crystal, space group, functional, density of states at the Fermi level [per eV per atom]
monoclinic Zr2NbS6, C2/m, r²SCAN+rVV10, 0.33
rhombohedral Y5CN4, R-3m, DFT (r2SCAN), 0.16
monoclinic MoNiB, P21/m, DFT (r2SCAN), 0.61
tetragonal RhIrPt2, P4/nmm, DFT (r2SCAN), 1.22
tetragonal CaSc4Zn5, P4/mmm, DFT (r2SCAN), 0.69
tetragonal Y4Rh3Bi8, P-4m2, r²SCAN+rVV10, 0.61
rhombohedral Ba4RhRe2O12, R3m, DFT (r2SCAN), 0.26
monoclinic Ba6ON2F3, C2/m, DFT (r2SCAN), 0.20
orthorhombic Pd2CuIn, Pmmn, DFT (r2SCAN), 0.29
Zr6RuBr15, Im-3m, r²SCAN+rVV10, 0.45
cubic Nb6NiRh, Pm-3, DFT (r2SCAN), 0.76
orthorhombic HfTi4Al, Cmmm, DFT (r2SCAN), 1.19